DFT results

wurtzite BAs by PBEsol => density ρ 5.239 g cm⁻³, average nearest-neighbour interatomic distance 2.062 angstrom, a 3.359 angstrom, cell length c 5.561 angstrom, minimum pair distance r_min around B sites 2.062 angstrom; vs expt.: BAs (F-43m): density = 5.22 g/cm³
CdSiO3 (C2/m), 6 GPa by PBE => density ρ 5.936 g cm⁻³, average nearest-neighbour interatomic distance 1.802 angstrom, avg. NN distance at the Cd site (3 neighbors) 2.177 angstrom; vs expt.: CdSiO3 (monoclinic, P21/c) at ambient pressure: density = 5.1 g/cm³ (298 K)
ZrV3Se6Te2 (Pm) by PBE+D3(BJ) => density ρ 6.297 g cm⁻³, average nearest-neighbour interatomic distance 2.537 angstrom, a 6.198 angstrom, lattice parameter b 3.447 angstrom, cell length c 12.01 angstrom, conventional unit-cell parameter β 90.51 degrees
ScAlO3 (C2/m) by PBEsol => density ρ 3.551 g cm⁻³, average nearest-neighbour interatomic distance 1.829 angstrom, a 12.60 angstrom, lattice parameter b 3.116 angstrom, cell length c 5.840 angstrom, conventional unit-cell parameter β 101.8 degrees; vs expt.: ScAlO3 (perovskite, Pnma): density = 4.28 g/cm³
ordered Mg0.5Cd0.5Se (P6_3mc) by PBE => density ρ 4.314 g cm⁻³, average nearest-neighbour interatomic distance 2.620 angstrom, a 4.315 angstrom, cell length c 14.06 angstrom, avg. NN distance at the Cd site (4 neighbors) 2.673 angstrom
cubic BaCl2 (Fm-3m) by PBE => density ρ 3.453 g cm⁻³, average nearest-neighbour interatomic distance 3.192 angstrom, a 7.371 angstrom, avg. NN distance at the Ba site (8 neighbors) 3.192 angstrom; vs expt.: a = 7.311 Å (fluorite); BaCl2 (α, Pnma): density = 3.856 g/cm³
MnPt2Ni9 intermetallic (P4/mmm) by PBEsol => density ρ 11.82 g cm⁻³, average nearest-neighbour interatomic distance 2.503 angstrom, a 3.570 angstrom, cell length c 10.73 angstrom, avg. NN distance at the Mn site (12 neighbors) 2.496 angstrom
PbBi2HfO6 (R3) by LDA => density ρ 9.982 g cm⁻³, average nearest-neighbour interatomic distance 2.158 angstrom, a 5.959 angstrom, cell length c 14.60 angstrom, avg. NN distance at the Hf site (6 neighbors) 2.088 angstrom
ReTiS2Se2 (P-6m2) by PBE+D3(BJ) => density ρ 6.830 g cm⁻³, average nearest-neighbour interatomic distance 2.472 angstrom, a 3.307 angstrom, cell length c 11.71 angstrom, avg. NN distance at the Re site (6 neighbors) 2.516 angstrom
ZrCoP (F-43m) by PBEsol => density ρ 6.708 g cm⁻³, average nearest-neighbour interatomic distance 2.442 angstrom, a 5.639 angstrom, avg. NN distance at the P site (4 neighbors) 2.442 angstrom
BN (Fm-3m) by rVV10 => density ρ 3.753 g cm⁻³, average nearest-neighbour interatomic distance 1.764 angstrom, a 3.528 angstrom, minimum pair distance r_min around B sites 1.764 angstrom; vs expt.: BN (hexagonal B12): density = 2.25 g/cm³ (X-ray density)
cubic TiSrO3 (Pm-3m), (001) in-plane biaxial strain of -1% by PBE => density ρ 5.045 g cm⁻³, average nearest-neighbour interatomic distance 2.119 angstrom, shortest bond length from Sr to its first coordination sphere 2.759 angstrom, d_max from Sr to its first coordination shell 2.782 angstrom, lattice strain Δd/d0 of the (001) planes 0.647 %; vs expt.: unstrained TiSrO3 (Pm-3m): density = 5.13 g/cm³ (specific gravity)